Q: What does r2SCAN give for CmCoSi in Pnma?
A: The largest atomic moment is 6.71 μB, the magnetisation is 0.00 T, the size of the spin polarisation at Fermi level is 0.00 % and the lead of parallel spins over the best other order is -31 meV per magnetic atom.

Task: estimate the HSE06 result for In6O12Re in R-3.
Answer: largest atomic moment 0.45 μB, magnetisation 0.00 T and lead of parallel spins over the best other order -1 meV per magnetic atom

Task: estimate the r2SCAN result for Mg4S16Sc3Ti5 in R-3m (remark: the magnetic order is undecided).
Answer: largest atomic moment 0.85 μB, magnetisation 0.10 T, size of the spin polarisation at Fermi level 100 % and lead of parallel spins over the best other order 0.0 meV per magnetic atom

Task: estimate the r2SCAN+U+rVV10 result for Co2O5Sb2 in P2_1/c.
Answer: largest atomic moment 2.56 μB, magnetisation 0.00 T and lead of parallel spins over the best other order -25 meV per magnetic atom

Task: estimate the r2SCAN+rVV10 result for MnS2Sn in P-3m1.
Answer: largest atomic moment 4.32 μB, magnetisation 0.00 T, size of the spin polarisation at Fermi level 0.00 % and lead of parallel spins over the best other order -33 meV per magnetic atom

Q: What does r2SCAN give for Bi4IrO9 in P1?
A: The largest atomic moment is 0.90 μB, the magnetisation is 0.00 T and the lead of parallel spins over the best other order is -89 meV per magnetic atom.

Task: estimate the r2SCAN result for CrGeZr in Pnma.
Answer: largest atomic moment 2.97 μB, magnetisation 0.00 T, size of the spin polarisation at Fermi level 0.00 % and lead of parallel spins over the best other order -210 meV per magnetic atom

Q: What does r2SCAN+U+rVV10 give for Mn2NCl in Pna21?
A: The largest atomic moment is 3.81 μB, the magnetisation is 0.00 T and the lead of parallel spins over the best other order is -196.5 meV per magnetic atom.

Q: What does r2SCAN+rVV10 give for NiSe5Zr in Pmn2_1?
A: The largest atomic moment is 1.19 μB, the magnetisation is 0.00 T, the size of the spin polarisation at Fermi level is 0.00 % and the lead of parallel spins over the best other order is -130 meV per magnetic atom.

Q: What does r2SCAN give for Fe4LuP2 in P4_2/mnm?
A: The largest atomic moment is 2.65 μB, the magnetisation is 1.26 T, the size of the spin polarisation at Fermi level is 59 % and the lead of parallel spins over the best other order is 42 meV per magnetic atom.

Q: What does r2SCAN give for Mo3CrC3 in Amm2?
A: The largest atomic moment is 2.12 μB, the magnetisation is 0.01 T and the size of the spin polarisation at Fermi level is 6 %.

Q: What does r2SCAN give for BaMn3Se4 in Cm?
A: The largest atomic moment is 4.27 μB, the magnetisation is 0.00 T and the lead of parallel spins over the best other order is -128 meV per magnetic atom.

Task: estimate the r2SCAN result for Ag2CuF6 in Pnnn (remark: the magnetic order is undecided).
Answer: largest atomic moment 1.00 μB and magnetisation 0.10 T

Task: estimate the r2SCAN+U result for Fe4In5Mo6NaO32 in P1.
Answer: largest atomic moment 3.81 μB, magnetisation 0.00 T and lead of parallel spins over the best other order -203 meV per magnetic atom

Task: estimate the r2SCAN+U result for NiO5SrY2 in P2_12_12_1.
Answer: largest atomic moment 1.63 μB, magnetisation 0.00 T and lead of parallel spins over the best other order -13 meV per magnetic atom

Task: estimate the r2SCAN+rVV10 result for O7Rh2W in P2_1/c (remark: the magnetic order is undecided).
Answer: largest atomic moment 0.38 μB, magnetisation 0.17 T, size of the spin polarisation at Fermi level 11 % and lead of parallel spins over the best other order 0.0 meV per magnetic atom